Within DFT-PBEsol, ordered ScAs0.5Sb0.5 (R-3m) is found to have a volume of 22 Å^3/atom. Within DFT-r2SCAN, Ag2O3 (Fdd2) ((100) plane strained biaxially by -1%) is found to have a longest center-to-vertex distance in the Ag coordination polyhedron of 2.047 Å and a lattice strain perpendicular to the (100) planes of 0.767 %. Within RPA@PBEsol, VMnIrRh (Pmmm) (remark: doubtful: it includes the strain energy of another functional's geometry) is found to have a formation energy of -0.4 eV atom⁻¹. Within SevenNet-l3i5 (machine-learned potential), Al2SrAs2 (R-3m) is found to have a formation energy of -0.6 eV atom⁻¹. Within DFT-PBEsol, ordered Sr0.5Ca0.5O2 (C2) is found to have a bulk modulus of 87 GPa. Within DFT-r2SCAN, Ga2Ru3Mo3 (R3m) ((0001) plane strained biaxially by +3%) is found to have a lattice parameter a of 4.467 Å, a length of lattice vector c of 20.73 Å, a density of 10.16 g/cc, an average nearest-neighbor distance of 2.558 Å, a minimum first-shell distance around Mo of 2.509 Å and a longest center-to-vertex distance in the Mo coordination polyhedron of 2.736 Å. Within DFT-r2SCAN, La2AsN (P4/mmm) (uniaxial strain ε = +1.2% along [110]) is found to have a lattice parameter a of 4.133 Å, a length of lattice vector c of 5.824 Å, a density of 6.121 g/cc, an average nearest-neighbor distance of 2.902 Å, a minimum first-shell distance around La of 2.902 Å and a longest center-to-vertex distance in the La coordination polyhedron of 2.943 Å. AlScAgLiS4 (I-4) was studied in DFT-PBEsol, where its bulk modulus equals 53 GPa. CuRu2Hf (P4/mmm) (under 12 GPa pressure) was studied in DFT-PBEsol, where its density of states within about 0.2 eV of the Fermi energy equals 1.059 states/eV per atom. Within BEEF-vdW, Ni6Ti7 (R-3m) ((0001) plane strained biaxially by -0.75%) is found to have a density of states within about 0.4 eV of the Fermi energy of 1.235 states/eV per atom. Within DFT-r2SCAN, In4P2AsSb (P3m1) is found to have a G_Hill of 26.87 GPa, a modulus of elasticity (Hill average) of 69.68 GPa, a C11 of 94.07 GPa, a C12 of 43.06 GPa, a C13 of 31.09 GPa and a C33 of 115.7 GPa. TaBiCa2O6 (C2/m) was studied in MS2, where its theoretical band gap equals 2.3 eV. Within DFT-PBEsol, Nb4SrBaO12 (P2/m) ((100) plane strained biaxially by -2.4%) is found to have an electron effective mass m* of 1.09 m_e. PdHf2Si2 (C2/m) was studied in SOGGA11, where its volume equals 17 Å^3/atom. bromoform (CHBr3) (P63) (under 4.5 GPa pressure) was studied in rVV10, where its volume equals 19 Å^3/atom. AuRb5O2Se (P4/mmm) was studied in DD-PBE0, where its theoretical minimum vertical band gap equals 3.611 eV. Within r²SCAN+D3(BJ), MoWTaS6 (Cm) ((001) plane strained biaxially by -1%) is found to have a theoretical band gap of 0.0 eV. Within revTPSS, Ti4InPbN2 (P-6m2) (-2.4% biaxial strain in the (0001) plane) is found to have a theoretical band gap of 0.0 eV. Hg3MgS2Se2 (R3m) ((0001) plane strained biaxially by +2%) was studied in MACE-MPA-0 (machine-learned potential), where its volume equals 29 Å^3/atom. InPd2Sr (Pmma) ((001) plane strained biaxially by -2%) was studied in PET-MAD-S 1.6 (machine-learned potential), where its volume equals 22 Å^3/atom. Sn2Pb2Se3Te (Amm2) was studied in DFT-HSE06, where its theoretical minimum vertical band gap equals 0.937 eV. Co2Ru3Re (Amm2) was studied in DFT-PBEsol, where its theoretical band gap equals 0.0 eV. CdO (Fm-3m) (uniaxial strain ε = -1.5% along [001]) was studied in optB88-vdW, where its density of states within about 0.2 eV of the Fermi energy equals 0.219 states/eV per atom, its avg. Fermi velocity vF equals 2.123 10⁵ m/s, its strain energy per atom equals 1.348 meV atom⁻¹ and its applied uniaxial stress (σ > 0 for tension) equals -2.078 GPa. γ-Mg2GeO4 (under 5 GPa pressure) was studied in DFT-r2SCAN, where its electron effective mass m* equals 0.36 m_e.